DFT results

At the OFR2 level, a neutral Ti-on-Ni antisite (site 1 of 4) in Ti3MoNi4Si4 (Pm) (24-atom cell, from the pure elements) (remark: doubtful: it includes the strain energy of another functional's geometry) shows a defect formation energy of 1.4 eV.
According to r²SCAN+D4, Zn<sub>2</sub>SeTe (No. 8) has a hole effective mass (harmonic mean over directions) of 0.254 m_e.
At the DFT (PBEsol) level, substitutional Zn on the Au site (ZnAu) (next to 9 Au and 3 Cu) in Au<sub>5</sub>Cu (No. 189) (1/30 substitution) (remark: doubtful: the average over energy may be far from the value at the Fermi level itself, and can even change the other way) shows a density of electronic states g(E) within roughly 0.4 eV on either side of the Fermi level of 0.332 states/eV per atom.
At the HSE03+SOC level, Pd<sub>2</sub>AuGa<sub>2</sub>(100) surface (No. 127) (10.7 Å thick film) shows a work function Φ of 4.9 eV.
According to DFT (LDA), the (110) surface of TaWSi4 (P4/mmm) (9.1 Å film) has a work function Φ of 4.7 eV.
According to hybrid DFT (HSE06), a neutral Zn-on-Si antisite (next to 1 Si and 2 Zn) in Y3Zn2Si4 (C2/m) (27-atom cell, from the pure elements) (remark: doubtful: it includes the strain energy of another functional's geometry) has a defect formation energy of 0.8 eV.
According to DFT (LDA), L12 Ni<sub>3</sub>Si(311) surface (7.3 Å thick film) (remark: doubtful: it includes the strain energy of another functional's geometry) has an E<sub>surf</sub> of 2.8 J/m².
At the DFT (PBEsol) level, InGaAlAs<sub>3</sub>(11-20) surface (No. 156) (8.2 Å thick film) shows a conduction band minimum below the vacuum level of 4.1 eV.
According to DFT (r2SCAN), BeZnS<sub>2</sub>(010) surface (No. 8) (3.6 Å thick film) has a conduction band minimum below the vacuum level of 2.5 eV.
At the DFT (LDA) level, HfZr<sub>2</sub>Ti<sub>5</sub>N<sub>8</sub> (No. 160) shows a density of electronic states g(E) within roughly 0.4 eV on either side of the Fermi level of 0.396 states/eV per atom.
At the DFT (r2SCAN) level, a neutral Ag vacancy (VAg) in Ca<sub>5</sub>Ag (No. 12) (supercell size: 36 atoms, chemical potential limit: Ca-rich) shows a defect formation energy of 0.4 eV.
According to DFT (LDA), the (110) surface of CoPt3 (P4/mmm) (3.8 Å film) (remark: doubtful: it includes the strain energy of another functional's geometry) has an E<sub>surf</sub> of 2.9 J/m².
According to HISS, substitutional Pt on the Ni site (PtNi) in CaNiGa<sub>4</sub> (No. 51) (1/4 substitution) has a density of electronic states g(E) within roughly 0.4 eV on either side of the Fermi level of 0.231 states/eV per atom.
According to HISS+SOC, Mg<sub>3</sub>Y<sub>3</sub>Pt<sub>2</sub>Al(10-10) surface (No. 189) (6.4 Å thick film) (remark: doubtful) has a density of electronic states g(E) within roughly 0.2 eV on either side of the Fermi level of 0.507 states/eV per atom.
According to SG4, substitutional F on the O site (FO) (3-fold site) in SrCu<sub>2</sub>O<sub>3</sub> (No. 65) (8.33% F-doped) has a density of electronic states g(E) within roughly 0.4 eV on either side of the Fermi level of 0.309 states/eV per atom.
According to vdW-DF3-opt2, Cu<sub>6</sub>AlGe (No. 123) has a calculated band gap of 0.0 eV.
According to hybrid DFT (HSE06), a (10-10) film of IrPt2 (about 12 Å thick ({211} on the underlying cubic axes), with Ni for the outermost Pt) has a density of electronic states g(E) within roughly 0.2 eV on either side of the Fermi level of 0.676 states/eV per atom, a spin polarization ratio near the Fermi energy of 1.03 % and a maximum local spin moment of 1.461 μB.
According to hybrid DFT (HSE06), substitutional In on the Ti site (InTi) in TiPd<sub>2</sub> (No. 139) (1/9 substitution) has a density of electronic states g(E) within roughly 0.4 eV on either side of the Fermi level of 0.452 states/eV per atom.
According to SevenNet-l3i5 (machine-learned potential), Ti3SiO (Cmcm) has a heat of formation of -1.5 eV atom⁻¹.
At the hybrid DFT (HSE06) level, Nb<sub>2</sub>Fe (No. 140) (remark: doubtful: it includes the strain energy of another functional's geometry) shows a heat of formation of 0.4 eV atom⁻¹.
At the hybrid DFT (HSE06) level, Ag<sub>2</sub>PO<sub>4</sub>(001) surface (No. 70) (11.8 Å thick film) (remark: doubtful: it includes the strain energy of another functional's geometry) shows an E<sub>surf</sub> of 0.6 J/m².
At the HISS level, the (100) surface of HfAsP (P4/nmm) (14.3 Å film) (remark: doubtful: it includes the strain energy of another functional's geometry) shows an E<sub>surf</sub> of 1.5 J/m².
At the hybrid DFT (HSE06) level, the neutral Li interstitial (Li<sub>i</sub>) in Sn<sub>4</sub>GeTe<sub>5</sub> (No. 12) (30-atom supercell, elemental reference states) (remark: doubtful: it includes the strain energy of another functional's geometry) shows a defect formation energy of -0.4 eV.
At the DFT (r2SCAN) level, Pd substituting for Ni (4-fold site) in Sr2RhNi3Sb4 (C222) (1 in 9) shows a density of electronic states g(E) within roughly 0.4 eV on either side of the Fermi level of 0.571 states/eV per atom.